Within r2SCAN+rVV10, a top In atom (originally bonded to 3 O and 3 F) carrying 1 PEt3 on fluorinated bixbyite In2O3(111) with 3.4 F/nm² (1.78 nm² slab cell) (remark: a state may be metastable) is found to have a QTAIM charge of the In atom of 1.81 e, a sum of the Bader charges of the ligands of 0.39 e, an outward displacement of the In atom of 0.29 Å, a shortest In–surface bond length of 2.14 Å and a number of bonds anchoring the indium atom to the surface that remain of 6.